formula	space group	system	method	remark	result
hexagonal Os	P6<sub>3</sub>/mmc, hexagonal	-	r²SCAN + SOC + Boltzmann transport	-	phonon-limited electrical resistivity along a at 373 K 12.3 μΩ·cm; phonon-limited electrical resistivity along c at 373 K 8.08 μΩ·cm; direction-averaged phonon-limited resistivity at 373 K 10.5 μΩ·cm
[Cr(HO<sub>2</sub>)<sub>3</sub>(H<sub>2</sub>O)<sub>3</sub>](aq)	-	octahedral, quartet, ligand bound by 3 O, protonated at O ×3; ligand, in any protonation state: peroxide	B3LYP-D4/C-PCM with no outer waters	-	highest harmonic frequency 3785 cm-1
CHC-covered Si-terminated C49-TiSi<sub>2</sub>(021) surface (cell axes a < c < b)	-	1.36 nm² surface supercell	optB88-vdW//rev-vdW-DF2	not checked against measurements; the surface itself rearranges	ΔE<sub>f</sub> per adsorbate at 5.2 nm^-2 vs. CH<sub>4</sub>(g) and H<sub>2</sub>(g), mean 2.62 eV; ΔE<sub>f</sub> per adsorbate at 7.4 nm^-2 vs. CH<sub>4</sub>(g) and H<sub>2</sub>(g), mean 2.80 eV; ΔE<sub>f</sub> per adsorbate at 8.1 nm^-2 vs. CH<sub>4</sub>(g) and H<sub>2</sub>(g), mean 2.87 eV; ΔE<sub>f</sub> per adsorbate at 8.8 nm^-2 vs. CH<sub>4</sub>(g) and H<sub>2</sub>(g), mean 2.93 eV; ΔE<sub>f</sub> per adsorbate at 11.1 nm^-2 vs. CH<sub>4</sub>(g) and H<sub>2</sub>(g), mean 3.08 eV; ΔE<sub>f</sub> per adsorbate at 14.7 nm^-2 vs. CH<sub>4</sub>(g) and H<sub>2</sub>(g), mean 3.48 eV
cubic Ru	Fm-3m, cubic	B interstitial at the (111) ISF, ΔE = E(site) − E(most stable bulk site)	RPBE on rescaled r²SCAN geometries (VASP)	not checked against measurements	E<sub>site</sub> at d = 2.3 Å from the fault center (next to 6 Ru) 0.852 eV; E<sub>site</sub> at d = 4.3 Å from the fault center (next to 6 Ru) 0.071 eV
a-Ga-Zn-O (cation ratio Ga:Zn = 1:5)	-	Zn atom (neighbours O at 1.93, 1.98, 1.98 and 1.99 Å; nearest metal Zn at 2.89 Å; 4.16 Å from the defect) at interstitial H (charge 0; as H on metal; nearest metals Zn at 1.7 Å, Zn at 1.8 Å, Zn at 3.1 Å, Zn at 3.3 Å and Ga at 3.3 Å)	LAK on r²SCAN geometries	a learned potential made the glass; the structure isn't a minimum in HSE06; this form is never the stable one in HSE06	site-projected s spin magnetisation (PAW sphere) -0.004 electrons; p component of the local spin magnetization in the PAW sphere 0.001 electrons; spin-up minus spin-down d occupation in the atom's PAW sphere 0.019 electrons
a-In-Ga-O (cation ratio In:Ga = 1:2)	-	O atom (bonded to 1 In and 2 Ga; 2.70 Å from the defect) at an O vacancy (charge 0; the missing O was bonded to 4 Ga; nearest metals Ga at 1.8 Å, Ga at 2.1 Å, Ga at 2.3 Å, Ga at 2.3 Å and Ga at 3.2 Å)	r2SCAN meta-GGA	such values missed their lab check; a learned potential made the glass	¹⁷O quadrupole coupling constant (C_Q) 5.16 MHz; η<sub>Q</sub> 0.66
the gas-phase dissociative ionization e⁻ + IrCl4 → IrCl3⁺ + Cl + 2 e⁻	-	-	r²SCAN-D4//ωB97X-D3(BJ)	not checked against measurements; a ground state's spin is unsure	E<sub>th</sub> (thermochemical, 0 K) 11.82 eV
reaction Ir(EtCp)* → Ir* + (EtCp)* on Si-terminated IrSi(011) (axes b < a < c)	-	-	harmonic transition-state theory on rev-vdW-DF2	this method missed its lab check on barriers; DFT didn't follow the whole path	log10 of the forward rate coefficient in s⁻¹ at 200 °C -15.8; log10 of the forward rate coefficient in s⁻¹ at 300 °C -10.9; log10 of the forward rate coefficient in s⁻¹ at 400 °C -7.5; log10 of the reverse rate constant in s⁻¹ at 300 °C, per site at unit coverages 1.1
process BClBr<sub>2</sub>(g) + e⁻ → BBr<sub>2</sub>(g) + Cl⁺(g) + 2e⁻	-	-	ωB97M-V//ωB97X-D3(BJ)	not checked against measurements	E<sub>th</sub> (thermochemical, 0 K) 18.11 eV
clean (110) facet of W	-	reaction [C6H13S]* + Mo(CO)6 → [C6H13S]Mo(CO)5* + CO at a full inhibitor layer of hexanethiol (bound by HexSH → C6H13S* + ½ H2; 6.1 per nm²), 1.48 nm² surface unit cell	r²SCAN+rVV10	not checked against measurements	reaction energy before product desorption, relative to the separated reactants 1.34 eV
the aqueous cleavage of the Si-O bond of SiF3-OSi(OH)F2 (a cluster model of SiO2) by HF2⁻	-	3 further explicit waters, etchant at 1 mol/L, associative path	ωB97M-V/SMD//B3LYP-D4	this method missed its lab check	reactant complex (RC) electronic energy relative to infinitely separated reactants -48.3 kJ mol⁻¹; electronic energy of the first transition state (Si–F bond formation with 2 hydrogen transfers) with respect to the isolated reactants -47.9 kJ mol⁻¹; E<sub>el</sub>(INT1, adduct) − E<sub>el</sub>(separated reactants) -111.1 kJ mol⁻¹; electronic energy of the second transition state relative to the separated reactants (Si-F forms and H transfer) -102.1 kJ/mol; relative electronic energy of the second intermediate (adduct, separated reactants set to zero) -136.5 kJ mol⁻¹; electronic energy change from the separated reactants to the third transition state, in which the Si–O bond is cleaved and H is transferred -119.9 kJ mol⁻¹
gas-phase dissociative ionization e⁻ + SiCpF → SiF⁺ + Cp + 2 e⁻	-	-	r²SCAN-D4//ωB97X-D3(BJ)	not checked against measurements	E<sub>th</sub> (thermochemical, 0 K) 10.77 eV
reaction MoH2(Cp)* → MoH2* + (Cp)* on Mo(110)	-	-	harmonic transition-state theory on RPBE//rev-vdW-DF2	-	log10 of the forward rate coefficient in s⁻¹ at 200 °C 3.3; log10 of the forward rate coefficient in s⁻¹ at 300 °C 4.9; log10 of the forward rate coefficient in s⁻¹ at 400 °C 6.1; log10 of the reverse rate constant in s⁻¹ at 300 °C, per site at unit coverages 9.5
non-crystalline GeO<sub>2</sub>	-	reaction Ge-O + H2O → Ge-OH + H-O of one molecule with one Ge-O bond, one typical bond, r = 1.75 Å, θ(Ge–O–Ge) = 122°, nearest neighbors of attacked Ge: 4 O, of leaving O: 2 Ge	rev-vdW-DF2 on r²SCAN+rVV10 geometries	not checked against measurements; a learned potential made the glass; other bonds change too	encounter complex energy relative to the infinitely separated molecule and glass -0.37 eV
hydroxylated α-Al<sub>2</sub>O<sub>3</sub>(0001) termination with 15.3 μ-OH/nm²	-	Al atom (in C4H10AlO; bonded to O and C, and to 2 O of the surface) of the adsorbed product of the step O-H* + AlMe2(OiPr) → O-AlMe(OiPr)* + CH4, coverage 0.73 × 10¹⁴ cm⁻²	PBEsol ΔSCF on r²SCAN+rVV10 geometries	not checked against measurements; the product may have lower forms	ΔBE(Al 2p3/2) vs. Al bonded to O and 2 C in AlMe2(OiPr) gas -2.12 eV
NH<sub>3</sub>(a) + Br(a) → NH<sub>2</sub>(a) + HBr(a) on Al<sub>3</sub>Ti(110) (Al-terminated)	-	-	rev-vdW-DF2	this method missed its lab check; a lower path, on which other bonds change too, may exist; a lower minimum lies just before the saddle	reaction barrier referenced to the separately adsorbed reactants 1.43 eV
uncovered, distorted (100) face of TaN in its cubic phase	-	surface Ta atom (bonded to 5 N, and to N and Si of the adsorbate; 0.4 Å below the adsorbate-free surface's top heavy atom) beside reacted SiH3(NiPr2) (split into C6H16NSi (on N and Ta) and H (on Ta)), coverage 0.65 × 10¹⁴ cm⁻²	PBEsol ΔSCF on r²SCAN+rVV10 geometries	its lab check passed, but had no case like this; the thin slab distorts; the surface is metastable, as it has a lower form; the slab is probably too thin, so it may be 0.4 eV off; other products may be lower	Ta 4f7/2 binding energy shift relative to the substrate peak -0.09 eV
polar orthorhombic (Pca21) HfO2 with Zr on 25% of the cation sites, with the dopants filling adjacent cation planes in turn, normal to the polar phase's c axis	-	stress-free, Hf24Zr8O64 cell, single domain, axis 1 the long one and 3 along the polarization as counted from fluorite	DFT (PBEsol)	not checked against measurements	piezoelectric strain constant d<sub>33</sub> -2.1 pm/V; piezoelectric strain constant d<sub>31</sub> -2.5 pm/V; piezoelectric strain constant d<sub>32</sub> -2.1 pm/V; piezoelectric strain constant d<sub>15</sub> -2.6 pm/V; piezoelectric strain constant d<sub>24</sub> 8.0 pm/V; d33,f piezo coefficient of a clamped thin film (c-axis direction) -3.61 pm/V
amorphous InGaZnO4 (cooled at 270 K/ps)	-	In atom (bonded to 5 O at 2.07 to 2.26 Å), defect-free, quenched sample 2	LAK on r²SCAN geometries	such values missed their lab check, which had only other elements; a learned potential made the glass	C_Q (e²qQ/h) of ¹¹⁵In 128 MHz
fifth transition state in the aqueous cleavage of the Si-N bond of Si(NHSiH3)(NH2)2-NHSiH3 (a cluster model of silicon nitride) by water (helped by H3PO4)	-	3 further explicit waters, etchant at 1 mol/L, associative path; at this point: H transfer	ωB97M-V/SMD//B3LYP-D4	-	Si–N(leaving group) Wiberg bond index 0.46; q<sub>IAO</sub>(central Si) 1.74 e; IAO-derived partial atomic charge on the N being displaced -0.94 e
gas-phase reaction Si(CH3)3(N(C(CH3)(NCH(CH3)2))(CH(CH3)2)) → CH3CH(CH3)NC(CH3)NC(CH3)CH3 + SiH(CH3)3	-	-	r²SCAN+rVV10//PBE0-D3(BJ)	not checked against measurements	enthalpy change for the reaction at 298 K 122.1 kJ mol⁻¹
a-InGaZnO (In:Ga:Zn = 3:1:2)	-	O atom (bonded to 2 In and 1 Ga; 2.64 Å from the defect) at an O vacancy holding two H (charge +2; as one H on metal and a hydroxyl; the missing O was bonded to 2 In and 1 Ga; nearest metals Ga at 1.8 Å, In at 2.2 Å, In at 2.4 Å, Ga at 3.4 Å and Zn at 3.5 Å)	r2SCAN meta-GGA	not checked against measurements; a learned potential made the glass; without the cell's charged background, about 0.2 eV higher per unit of positive charge; with the core hole its sign may differ	O 1s binding energy shift in the initial-state approximation, relative to the O mean in the pristine film -0.05 eV; O 1s binding energy shift without final-state effects, relative to the same atom in the absence of the defect 0.06 eV
gaseous ZnCl(acac)	-	name: (acetylacetonato)chlorozinc	ωB97M-V//ωB97X-D3(BJ)	-	positive-ion energy change on relaxing from the neutral's geometry -0.41 eV; energy of the optimised anion relative to the vertically formed anion -0.28 eV
aqueous cleavage of the Si-O bond of Si(OH)2-O in the ring Si(OH)2O(Si(OH)2O)3 (a cluster model of SiO2) by H3PO4	-	explicit solvation by 3 further H2O, 1 mol dm⁻³ etchant, by an associative mechanism	r²SCAN-D4/SMD//B3LYP-D4	this method missed its lab check; the change with temperature is unreliable	lg(k/s⁻¹) per bond from Eyring theory at 80 °C and c(etchant) = 1 mol/L 2.6; lg(k/s⁻¹) per bond from Eyring theory at 160 °C and c(etchant) = 1 mol/L 3.3